First-principles data

GGA-PBEsol run on single W adatom on the Mg(0001) surface (remark: the same calculation in r2SCAN+rVV10 missed its lab check on barriers; the adatom is metastable, as it's lower once it enters or rearranges the surface) finished: adatom migration barrier for hopping in the most favorable direction = 0.052 eV, energy barrier for the exchange mechanism with a surface atom = 0.042 eV
GGA-PBEsol run on single Os adatom on clean AlN(10-10) (remark: the same calculation in r2SCAN+rVV10 missed its lab check on barriers; assumes that the spin changes freely along the path; functionals disagree on its spin) finished: adatom migration barrier for hopping in the most favorable direction = 0.497 eV, hopping diffusion barrier along the second easiest direction = 2.012 eV
GGA-PBEsol run on a single Os adatom on Ir(111) (remark: the same calculation in r2SCAN+rVV10 missed its lab check on barriers; functionals disagree on its spin) finished: adatom migration barrier for hopping in the most favorable direction = 0.580 eV
r2SCAN+rVV10 run on single Mg adatom on clean GaN(10-10) (remark: this method missed its lab check on barriers; a lower site may have been missed; the adatom is metastable, as it's lower once it enters or rearranges the surface) finished: adatom migration barrier for hopping in the most favorable direction = 0.297 eV, hopping diffusion barrier along the second easiest direction = 1.223 eV
r2SCAN+rVV10 run on one Y adatom on H-terminated Ru(0001) with H in every fcc hollow (remark: this method missed its lab check on barriers; the adatom is metastable, as it's lower once it enters or rearranges the surface) finished: adatom migration barrier for hopping in the most favorable direction = 0.497 eV
RPBE run on single S adatom on clean TaC(100) (remark: the same calculation in r2SCAN+rVV10 missed its lab check on barriers) finished: adatom migration barrier for hopping in the most favorable direction = 0.522 eV
HSE06//r2SCAN+rVV10 run on isolated Hf atom on a single MoTe2 layer (remark: the same calculation in r2SCAN+rVV10 missed its lab check on barriers; the adatom is metastable, as it's lower once it enters or rearranges the surface) finished: adatom migration barrier for hopping in the most favorable direction = 0.650 eV
GGA-PBEsol run on single Re adatom on the Rh(111) surface (remark: the same calculation in r2SCAN+rVV10 missed its lab check on barriers) finished: adatom migration barrier for hopping in the most favorable direction = 0.481 eV
r2SCAN+rVV10 run on single Ag atom adsorbed on the Ta(110) surface at a biaxial tensile strain of 3% (remark: not checked against measurements; the program warned about an electronic state) finished: adatom migration barrier for hopping in the most favorable direction = 0.299 eV
RPBE run on a single Ge adatom on Ag(100) (remark: the same calculation in r2SCAN+rVV10 missed its lab check on barriers) finished: adatom migration barrier for hopping in the most favorable direction = 0.664 eV, energy barrier for the exchange mechanism with a surface atom = 0.412 eV
RPBE run on single Re adatom on the Al(111) surface (remark: the same calculation in r2SCAN+rVV10 missed its lab check on barriers; the adatom is metastable, as it's lower once it enters or rearranges the surface; functionals disagree on its spin) finished: adatom migration barrier for hopping in the most favorable direction = 0.256 eV, energy barrier for the exchange mechanism with a surface atom = 0.090 eV
r2SCAN+rVV10 run on single aluminum adatom on copper (100) subjected to 1.5% in-plane biaxial compression (remark: not checked against measurements) finished: adatom migration barrier for hopping in the most favorable direction = 0.554 eV, energy barrier for the exchange mechanism with a surface atom = 0.861 eV
rev-vdW-DF2 run on lone Mn adatom on F/Si(111) with every first-layer Si atom bearing one F (remark: the same calculation in r2SCAN+rVV10 missed its lab check on barriers; functionals disagree on its spin; an idealized termination) finished: adatom migration barrier for hopping in the most favorable direction = 0.165 eV
r2SCAN+rVV10 run on single Pb atom adsorbed on monolayer 1T-PtS2 (remark: this method missed its lab check on barriers; may depend on the cell and k-mesh) finished: adatom migration barrier for hopping in the most favorable direction = 0.093 eV
GGA-PBEsol run on single Ag atom adsorbed on the Pt(111) surface at a biaxial tensile strain of 3% (remark: not checked against measurements) finished: adatom migration barrier for hopping in the most favorable direction = 0.154 eV
GGA-PBEsol run on single adatom of W on Mo(110) with one quarter of its top-layer sites taken by Ta (remark: not checked against measurements; the added element's arrangement is assumed) finished: adatom migration barrier for hopping in the most favorable direction = 1.330 eV